DFT results

| compound | space group | theory | result |
|---|---|---|---|
| Fe₁₄GaGe (iron gallium germanide) | Cmmm | r2SCAN meta-GGA | average atomic basin volume of iron from Bader analysis 11.7 Å^3; average atomic basin volume of gallium from Bader analysis 12.8 Å^3; average atomic basin volume of germanium from Bader analysis 14.7 Å^3 |
| Hf5NiSn3 | P63/mcm | r2SCAN meta-GGA | average atomic basin volume of hafnium from Bader analysis 16.2 Å^3; average atomic basin volume of nickel from Bader analysis 18.0 Å^3; average atomic basin volume of tin from Bader analysis 27.8 Å^3 |
| Mg-Nb-Rh compound Mg₂NbRh₂ | Cmmm | r2SCAN meta-GGA | average atomic basin volume of magnesium from Bader analysis 10.6 Å^3; average atomic basin volume of niobium from Bader analysis 13.0 Å^3; average atomic basin volume of rhodium from Bader analysis 26.7 Å^3 |
| Cu-Rh-Ga compound Cu₂RhGa | F4̄3m | r2SCAN meta-GGA | average atomic basin volume of copper from Bader analysis 11.3 Å^3; average atomic basin volume of rhodium from Bader analysis 16.4 Å^3; average atomic basin volume of gallium from Bader analysis 11.7 Å^3 |
| C16H18O4 | P21/c | r2SCAN+rVV10 | average atomic basin volume of carbon from Bader analysis 9.9 Å^3; average atomic basin volume of hydrogen from Bader analysis 6.1 Å^3; average atomic basin volume of oxygen from Bader analysis 14.6 Å^3 |
| La-Rh-Ag compound LaRhAg | Pmma | r2SCAN meta-GGA | average atomic basin volume of lanthanum from Bader analysis 22.2 Å^3; average atomic basin volume of rhodium from Bader analysis 22.0 Å^3; average atomic basin volume of silver from Bader analysis 26.6 Å^3 |
| Pd₃Te₂Se₆ | R3̄ | r2SCAN meta-GGA | average atomic basin volume of palladium from Bader analysis 17.5 Å^3; average atomic basin volume of tellurium from Bader analysis 25.9 Å^3; average atomic basin volume of selenium from Bader analysis 25.6 Å^3 |
| Cs₃KMg₂Cl₈ (cesium potassium magnesium chloride) | P3̄m1 | r2SCAN+rVV10 | average atomic basin volume of cesium from Bader analysis 41.1 Å^3; average atomic basin volume of potassium from Bader analysis 19.0 Å^3; average atomic basin volume of magnesium from Bader analysis 5.9 Å^3; average atomic basin volume of chlorine from Bader analysis 39.3 Å^3 |
| CsInPo₂ | I4/mcm | r2SCAN+rVV10 | average atomic basin volume of cesium from Bader analysis 36.5 Å^3; average atomic basin volume of indium from Bader analysis 26.0 Å^3; average atomic basin volume of polonium from Bader analysis 50.9 Å^3 |
| Sc₂Rh₅AuB₂ (scandium rhodium gold boride) | P4/mbm | r2SCAN meta-GGA | average atomic basin volume of scandium from Bader analysis 10.1 Å^3; average atomic basin volume of rhodium from Bader analysis 16.7 Å^3; average atomic basin volume of gold from Bader analysis 18.2 Å^3; average atomic basin volume of boron from Bader analysis 7.5 Å^3 |
| Y-Rh-Au-In compound Y₂RhAuIn₄ | Amm2 | r2SCAN meta-GGA | average atomic basin volume of yttrium from Bader analysis 17.0 Å^3; average atomic basin volume of rhodium from Bader analysis 23.9 Å^3; average atomic basin volume of gold from Bader analysis 26.8 Å^3; average atomic basin volume of indium from Bader analysis 23.3 Å^3 |
| BiZr₃F₁₅ (bismuth zirconium fluoride) | P1̄ | r2SCAN meta-GGA | average atomic basin volume of bismuth from Bader analysis 15.3 Å^3; average atomic basin volume of zirconium from Bader analysis 9.6 Å^3; average atomic basin volume of fluorine from Bader analysis 14.2 Å^3 |
| Ag-Au-Sn compound Ag₇Au₃Sn | P3m1 | r2SCAN meta-GGA | average atomic basin volume of silver from Bader analysis 17.8 Å^3; average atomic basin volume of gold from Bader analysis 21.4 Å^3; average atomic basin volume of tin from Bader analysis 18.3 Å^3 |
| Sr-Pd-Ag-Zn compound Sr₂PdAg₃Zn₄ | P4̄m2 | r2SCAN meta-GGA | average atomic basin volume of strontium from Bader analysis 19.7 Å^3; average atomic basin volume of palladium from Bader analysis 24.1 Å^3; average atomic basin volume of silver from Bader analysis 25.1 Å^3; average atomic basin volume of zinc from Bader analysis 18.3 Å^3 |
| WFe2 | P63/mmc | r2SCAN meta-GGA | average atomic basin volume of tungsten from Bader analysis 16.4 Å^3; average atomic basin volume of iron from Bader analysis 11.2 Å^3 |
| Hf-Ta-Sn compound HfTa₂Sn | P2₁/m | r2SCAN meta-GGA | average atomic basin volume of hafnium from Bader analysis 17.0 Å^3; average atomic basin volume of tantalum from Bader analysis 18.3 Å^3; average atomic basin volume of tin from Bader analysis 27.0 Å^3 |
| KBaCoH₆ (potassium barium cobalt hydride) | F4̄3m | r2SCAN meta-GGA | average atomic basin volume of potassium from Bader analysis 19.6 Å^3; average atomic basin volume of barium from Bader analysis 27.2 Å^3; average atomic basin volume of cobalt from Bader analysis 11.1 Å^3; average atomic basin volume of hydrogen from Bader analysis 10.1 Å^3 |
| Ba-Ag-Au-Zn compound BaAg₂AuZn | Imm2 | r2SCAN meta-GGA | average atomic basin volume of barium from Bader analysis 27.1 Å^3; average atomic basin volume of silver from Bader analysis 23.2 Å^3; average atomic basin volume of gold from Bader analysis 28.0 Å^3; average atomic basin volume of zinc from Bader analysis 18.6 Å^3 |
| Mg-Bi compound Mg₇Bi | P6̄m2 | r2SCAN meta-GGA | average atomic basin volume of magnesium from Bader analysis 14.5 Å^3; average atomic basin volume of bismuth from Bader analysis 53.2 Å^3 |
| ZnIn₂TiO₆ (zinc indium titanium oxide) | R3 | r2SCAN meta-GGA | average atomic basin volume of zinc from Bader analysis 9.6 Å^3; average atomic basin volume of indium from Bader analysis 11.8 Å^3; average atomic basin volume of titanium from Bader analysis 7.0 Å^3; average atomic basin volume of oxygen from Bader analysis 12.6 Å^3 |
| La3RhPd2InSn2 | Amm2 | r2SCAN meta-GGA | average atomic basin volume of lanthanum from Bader analysis 22.4 Å^3; average atomic basin volume of rhodium from Bader analysis 22.0 Å^3; average atomic basin volume of palladium from Bader analysis 25.4 Å^3; average atomic basin volume of indium from Bader analysis 23.8 Å^3; average atomic basin volume of tin from Bader analysis 25.1 Å^3 |
| Mn-Cu compound MnCu₃ | Pmmn | r2SCAN meta-GGA | average atomic basin volume of manganese from Bader analysis 11.2 Å^3; average atomic basin volume of copper from Bader analysis 12.6 Å^3 |
| Cu4Au4In | I4/m | r2SCAN meta-GGA | average atomic basin volume of copper from Bader analysis 11.7 Å^3; average atomic basin volume of gold from Bader analysis 19.2 Å^3; average atomic basin volume of indium from Bader analysis 16.6 Å^3 |
| Sr-Pd-Au compound Sr₆Pd₂Au | P3̄1m | r2SCAN meta-GGA | average atomic basin volume of strontium from Bader analysis 30.3 Å^3; average atomic basin volume of palladium from Bader analysis 52.2 Å^3; average atomic basin volume of gold from Bader analysis 69.2 Å^3 |